Computed values

[DFT-r2SCAN] Y₃Hg₂Ga₄Ge₂(0001) surface (P3̄m1, trigonal): surface formation energy = 0.5 J m-2
[DFT-r2SCAN] Lu5Co4Ge10 (P4/mbm): volumetric mass density = 9.46 g/cc, energy above the convex hull of competing phases = -21 meV atom⁻¹, cohesive energy = 4.76 eV/atom, electronic DOS g(EF) = 0.43 per eV per atom
[r2SCAN, harmonic] TaPd₂ (I4/mmm, tetragonal): r2SCAN-calculated lowest optical vibrational frequency at Γ (minus sign for imaginary modes) = 127 cm⁻¹, highest zone-centre mode frequency from r²SCAN, neglecting LO–TO splitting = 219 cm⁻¹, lowest wavenumber of the cell-doubling phonons calculated with r2SCAN (negative if imaginary) = 17 cm⁻¹, phonon ω_min (r2SCAN, negative if imaginary, else 0) = 0 cm⁻¹, upper limit of the r2SCAN phonon spectrum = 228 cm⁻¹, mean phonon wavenumber at the r²SCAN level = 133 cm⁻¹
[r2SCAN+rVV10] MgSc₂Se₄ (R3m, rhombohedral): volumetric mass density = 4.11 g/cc, cohesive energy = 4.77 eV/atom
[DFT-r2SCAN] Be3B7N7Te3 (P-3): volume = 14 A^3/atom
[DFT-r2SCAN] LuOF(201) surface (P4/nmm, tetragonal): surface formation energy = 1.0 J m-2
[RPBE] Mo₂P(011) surface (P2₁/m, monoclinic): N adsorption energy (RPBE) = -0.71 eV
[DFT-r2SCAN] V₂W₄O₁₇ (P1, triclinic): bulk modulus = 55 GPa